- W2S3Te (Pmn21), P substituting for Te, 1 in 4: PBE+D3(BJ) substitution energy 0.33 eV
- 3C-SiC, Al_Si center, 1-in-16 replacement: PW91 (remark: doubtful: it includes the strain energy of another functional's geometry) substitution energy 1.56 eV
- La3Y (P63/mmc), Lu substituting for Y, 1 in 6: PW91 (remark: doubtful: it includes the strain energy of another functional's geometry) substitution energy 0.03 eV
- T2-Al2MgC2, Sn_Al center, 1-in-12 replacement: PBE+D3(BJ) (remark: doubtful: it includes the strain energy of another functional's geometry) substitution energy 4.22 eV
- vacancy-ordered double perovskite SnCs2Cl6, In_Sn center, 1-in-4 replacement: DFT-LDA substitution energy 1.56 eV
- W3MoS8 (Imm2), Fe substituting for Mo, 1 in 4: MACE-MPA-0 (machine-learned potential) (remark: doubtful: it includes the strain energy of another functional's geometry) substitution energy 2.26 eV
- fcc Ir (Fm-3m), Pt substituting for Ir, 1 in 27: GGA-PBEsol substitution energy 0.28 eV
- ThAl2 (Fd-3m), Ni substituting for Al, 1 in 16: r²SCAN substitution energy 0.09 eV